Calculated properties

r²SCAN+rVV10 run on U2H2BrCl3 (P3m1) finished: largest spin moment within a sphere = 2.30 μB
r2SCAN meta-GGA run on Fe2CaSi2 (I4/mmm) finished: largest spin moment within a sphere = 2.35 μB